Simulation summary

| compound | system | method | remark | result |
|---|---|---|---|---|
| loss of one O atom from adsorbed MoOI2 to the Mo(321) surface, leaving MoI2* and O* | - | harmonic transition-state theory on rev-vdW-DF2 | this method missed its lab check on barriers; the barrier may be far too high, as the path may not begin at the reactant's lowest pose | log10 of the reverse reaction rate per site in s⁻¹ at unit coverages and 300 °C 5.4 |
| decomposition of surface-bound SiN to N* and Si* on Si-terminated TaSi2 (10-12) | - | harmonic transition-state theory on RPBE//rev-vdW-DF2 | the surface itself rearranges | log10 of the reverse reaction rate per site in s⁻¹ at unit coverages and 300 °C 5.6 |
| Mo(NH2)F3* dissociation to Mo(NH)F3* and H* on the Mo/N termination of β-Mo2N(001) | - | harmonic transition-state theory on r2SCAN+rVV10//rev-vdW-DF2 | the same calculation in rev-vdW-DF2 missed its lab check on barriers; the program warned about an electronic state | log10 of the reverse reaction rate per site in s⁻¹ at unit coverages and 300 °C 1.2 |
| cleavage of chlorine from surface-bound SiClF, with SiF and Cl both staying adsorbed, on tetragonal MoSi2(112) terminated by silicon | - | harmonic transition-state theory on optB88-vdW//rev-vdW-DF2 | the same calculation in rev-vdW-DF2 missed its lab check on barriers; the surface itself rearranges | log10 of the reverse reaction rate per site in s⁻¹ at unit coverages and 300 °C 8.4 |
| the reaction SiH3N(C(CH3)(NCH3))(CH3)* → SiH2N(C(CH3)(NCH3))(CH3)* + H* on Ru(10-15) | - | harmonic transition-state theory on RPBE//rev-vdW-DF2 | it probably has a faster way to split | log10 of the reverse reaction rate per site in s⁻¹ at unit coverages and 300 °C 9.3; log10 of the reaction probability per incident gas molecule at 300 °C 0.0 |
| dissociation of adsorbed CHCCHC into CHCCC* and H* on Al-terminated θ-CuAl2(001) | - | harmonic transition-state theory on r2SCAN+rVV10//rev-vdW-DF2 | the same calculation in rev-vdW-DF2 missed its lab check on barriers | log10 of the reverse reaction rate per site in s⁻¹ at unit coverages and 300 °C 3.8 |
| the reaction AlFI2* → AlFI* + I* on Al/Ni-terminated NiAl(110) | - | harmonic transition-state theory on optB88-vdW//rev-vdW-DF2 | the same calculation in rev-vdW-DF2 missed its lab check on barriers | log10 of the reverse reaction rate per site in s⁻¹ at unit coverages and 300 °C 10.8; log10 of the reaction probability per incident gas molecule at 300 °C 0.0 |
| surface reaction Al(N(CH3)2)2(ads) + TiCl4(ads) → Al(N(CH3)2)2Cl(ads) + TiCl3(ads) on Al-terminated γ-TiAl(110) | - | harmonic transition-state theory on RPBE//rev-vdW-DF2 | may include the slab's own magnetism; the program warned about an electronic state; close to its periodic image, so may depend on the cell's size | log10 of the reverse reaction rate per site in s⁻¹ at unit coverages and 300 °C 9.1 |
| reaction of adsorbed NH3 with adsorbed O to form adsorbed NH2 and adsorbed OH on the Si-terminated (111) facet of CoSi2 | - | harmonic transition-state theory on RPBE//rev-vdW-DF2 | - | log10 of the reverse reaction rate per site in s⁻¹ at unit coverages and 300 °C 8.3 |
| reaction SiH4* + Cl* → SiH3* + HCl* on Rh(111) precovered with 6.0 Cl per nm² | 1.01 nm² cell | harmonic transition-state theory on optB88-vdW//rev-vdW-DF2 | the same calculation in rev-vdW-DF2 missed its lab check on clean surfaces' barriers; a bond is so stretched that an adsorbate may be little more than its pieces; an adsorbed state may be short-lived | log10 of the reverse reaction rate per site in s⁻¹ at unit coverages and 300 °C 6.9 |
| SiI3N(CH3)2* → N(CH3)2* + SiI3* on the Si-terminated C49-TiSi2(021) surface (a < c < b) | - | harmonic transition-state theory on RPBE//rev-vdW-DF2 | the surface itself rearranges; an adsorbate has partly split; only an estimate, as no saddle converged | log10 of the reverse reaction rate per site in s⁻¹ at unit coverages and 300 °C -4.2 |
| the reaction hfac* + H2O2* → Hhfac* + OOH* on Ir(111) | Hhfac: hexafluoroacetylacetone (enol), hfac: hexafluoroacetylacetonate | harmonic transition-state theory on rev-vdW-DF2 | this method missed its lab check on barriers | log10 of the reverse reaction rate per site in s⁻¹ at unit coverages and 300 °C 12.8 |
| loss of one I atom from adsorbed Al(CH3)2I to the surface, forming Al(CH3)2* and I*, on Al-terminated Al3Ti(110) | - | harmonic transition-state theory on r2SCAN+rVV10//rev-vdW-DF2 | the same calculation in rev-vdW-DF2 missed its lab check on barriers; no saddle, as the path falls straight to the products; further bonds break past the saddle | log10 of the reverse reaction rate per site in s⁻¹ at unit coverages and 300 °C 11.3; log10 of the reaction probability per incident gas molecule at 300 °C 0.0 |
| conversion of adsorbed CH3CN and adsorbed oxygen into adsorbed CH2CN and adsorbed OH on Cu(111) | - | harmonic transition-state theory on RPBE//rev-vdW-DF2 | - | log10 of the reverse reaction rate per site in s⁻¹ at unit coverages and 300 °C 12.2 |